First-principles data

amorphous InGaZnO4 of low density (5.53 g/cm³), O atom (neighbours In at 2.11 Å (which has 5 O), In at 2.23 Å (6 O), In at 2.25 Å (6 O), In at 2.33 Å (4 O); 3.52 Å from the defect) at an O vacancy (charge +1; the missing O was bonded to 3 In; nearest metals In at 2.1 Å, In at 2.3 Å, In at 2.4 Å, Ga at 3.6 Å and Zn at 3.7 Å) | LAK on r2SCAN geometries (remark: not checked against measurements; a learned potential made the glass; this form is never the stable one in HSE06) | one-third of the trace of the ¹⁷O hyperfine tensor -65.0 MHz | smallest-magnitude principal value of the ¹⁷O hyperfine tensor -57.4 MHz | intermediate-magnitude principal value of the ¹⁷O hyperfine tensor -57.8 MHz | oxygen-17 principal hyperfine parameter A of largest magnitude -79.7 MHz